DFT results

am-InGaZnO4 with a surface OH concentration of 6.9 per nm², surface In atom (bonded to 4 O, and to O of the adsorbate; 1.4 Å below the adsorbate-free surface's top heavy atom) beside reacted CO2 (turned into CHO3 (with OH from the slab, on In and Zn)), coverage 0.86 per nm²; HSE06 ΔSCF on r2SCAN+rVV10 geometries (remark: its lab check passed, but had no case like this; one small patch, and a learned potential made the glass; the surface is metastable, as it has a lower form; other products may be lower); In 3d5/2 chemical shift referenced to the substrate's own In 3d5/2 line: 0.89 eV